DFT results

CsSnClI$_2$ (Pmmm), -0.5% biaxial strain in the (001) plane; PBEsol; strain energy per atom: 0.331 meV/atom; half-trace of the in-plane stress tensor (compression negative): -0.202 GPa
Ir$_2$PtCuAl$_8$ (C222), +2.4% uniaxial strain along [001], other dimensions held; MACE-MPA-0 (machine-learned potential); strain energy per atom: 6.543 meV/atom; longitudinal stress in uniaxial tension (+) or compression (−): 5.400 GPa
Ni$_3$Al$_5$ (P4/mmm), -1% biaxial strain in the (001) plane; PET-MAD-S 1.6 (machine-learned potential); strain energy per atom: 0.583 meV/atom; half-trace of the in-plane stress tensor (compression negative): -0.782 GPa
FePtGe$_2$ (P2$_1$), +2.4% biaxial strain in the (001) plane; PET-OMat-S (machine-learned potential); strain energy per atom: 3.644 meV/atom; half-trace of the in-plane stress tensor (compression negative): 1.403 GPa
lanthanum yttrium oxide (P3m1), +1% biaxial strain in the (0001) plane; PBEsol; strain energy per atom: 2.213 meV/atom; half-trace of the in-plane stress tensor (compression negative): 2.526 GPa
Ni2MnGa (Fm-3m), +4.5% biaxial strain in the (111) plane; MACE-MPA-0 (machine-learned potential); strain energy per atom: 49.40 meV/atom; half-trace of the in-plane stress tensor (compression negative): 12.97 GPa
rocksalt scandium nitride, +2% biaxial strain in the (001) plane; PBEsol; strain energy per atom: 12.31 meV/atom; half-trace of the in-plane stress tensor (compression negative): 8.396 GPa
MgZn$_3$Sn$_2$Si$_2$N$_8$ (C2), +2.4% uniaxial strain along [100]; PET-OMAD-S+D3(BJ) (machine-learned potential); strain energy per atom: 3.719 meV/atom; longitudinal stress in uniaxial tension (+) or compression (−): 4.200 GPa
SnGe5Si2 (R3m), -0.75% biaxial strain in the (0001) plane; PET-OMAD-S (machine-learned potential); strain energy per atom: 1.156 meV/atom; half-trace of the in-plane stress tensor (compression negative): -1.076 GPa
HfZr$_2$Ni$_3$ (Amm2), +1.2% uniaxial strain along [100]; PET-OMat-S (machine-learned potential); strain energy per atom: 0.768 meV/atom; longitudinal stress in uniaxial tension (+) or compression (−): 1.250 GPa
GaInPSb (R3m), -1.6% uniaxial strain along [0001]; LAK; strain energy per atom: 2.654 meV/atom; longitudinal stress in uniaxial tension (+) or compression (−): -1.848 GPa
Cd$_2$ZnS$_2$Se (Imm2), -0.8% biaxial strain in the (010) plane; Stillinger-Weber (force field); strain energy per atom: 1.383 meV/atom; half-trace of the in-plane stress tensor (compression negative): -1.133 GPa
PdAu$_7$ (Cmmm), -2% uniaxial strain along [100]; PBEsol (remark: doubtful); strain energy per atom: 1.567 meV/atom
ordered GaAs$_{0.625}$Sb$_{0.375}$ (Cm), +0.5% uniaxial strain along [001]; PET-OMAD-S (machine-learned potential); strain energy per atom: 0.161 meV/atom; longitudinal stress in uniaxial tension (+) or compression (−): 0.420 GPa
Hf2CoNi3Si4 (C222), -3% uniaxial strain along [100], other dimensions held; PBEsol (remark: doubtful); strain energy per atom: 12.32 meV/atom
Co$_3$Ni$_2$Si$_{10}$ (Immm), +1.2% shear strain between [001] and [100]; PBE; strain energy per atom: 0.243 meV/atom; shear component of the stress tensor: 0.524 GPa